DFT results

crystal; case; theory; remark; E(0/-2) − EV, with EV of amorphous Al2O3 [eV]
O vacancy near the amorphous Al2O3/amorphous SiO2 interface; 2.1 Å deep in the a-Al2O3 layer measured from interface 2, bonded to 3 Al; HISS; "one site in one model; the glass itself may hold the carrier; the same calculation in HSE06 missed its lab check"; 6.00